{"formula": "cerium(IV) molybdate (CeMo₂O₈)", "sg": "No. 164", "xc": "r2SCAN+rVV10", "E_form [eV/atom]": -2.50}
{"formula": "KCoMn₂O₆", "sg": "No. 12", "xc": "r2SCAN+U", "E_form [eV/atom]": -1.81}
{"formula": "Al₈C₅S₂", "sg": "No. 164", "xc": "HSE", "E_form [eV/atom]": -0.43}
{"formula": "As₂O₂S", "sg": "No. 14", "xc": "r2SCAN+rVV10", "E_form [eV/atom]": -0.84}
{"formula": "SmLuO2(O2)", "sg": "Cm", "xc": "r²SCAN", "E_form [eV/atom]": -3.15}
{"formula": "Y2Ti3O9", "sg": "P212121", "xc": "r²SCAN", "E_form [eV/atom]": -3.54}
{"formula": "ScMg₄Hf₃Ir₈", "sg": "No. 221", "xc": "r²SCAN", "E_form [eV/atom]": -0.88}
{"formula": "Be₃Sc₂Th₃O₁₂", "sg": "No. 230", "xc": "r²SCAN", "E_form [eV/atom]": -3.58}